DFT results

ScLaNi4 (space group No. 216); vdW-DF2; calculated energy band gap 0.00 eV